First-principles data

Crystal, Symmetry, Method, Remark, Formation energy [eV/atom]
ordered Ba0.25Ca0.75Se, P4/mmm, DFT-r2SCAN, -, -2.26
TiTaNbRh, P4mm, DFT-PBEsol, -, -0.35
Sc4SbTeS3, Cm, SG4, doubtful: it includes the strain energy of another functional's geometry, -1.54
Pb3Sn3Te2Se4, Cm, DFT-r2SCAN, doubtful: it includes the strain energy of another functional's geometry, -0.47
ordered Sr2Ag3Al0.5Ga0.5Sn4, I-42m, DFT-PBEsol, -, -0.41
IrRh4In5, P4/mmm, MACE-MPA-0 (machine-learned potential), -, -0.37
ordered Sr2ZnSb1.5P0.5, Cm, AM05, doubtful: it includes the strain energy of another functional's geometry, -0.87
Au3In2Bi, Cmcm, SevenNet-l3i5 (machine-learned potential), -, -0.20
ordered AlP0.5Sb0.5, I-42d, DFT (LDA), doubtful: it includes the strain energy of another functional's geometry, -0.35
MnSeO4, Cmcm, DFT (LDA), doubtful: it includes the strain energy of another functional's geometry, -1.03
Pd8Sn3, C2/m, DFT (LDA), doubtful: it includes the strain energy of another functional's geometry, -0.47
Tl2VClF5, I4mm, SCAN+rVV10, doubtful: it includes the strain energy of another functional's geometry, -2.43